r2SCAN+rVV10 run on SnPtO4 [C2/m, No. 12], 2D sheet, 1 layer finished: average electron effective mass = 0.64 m0
r2SCAN+D3(BJ) run on ScSbS3 [P21/m], sheet, 2 layers finished: computed minimum direct band gap = 1.290 eV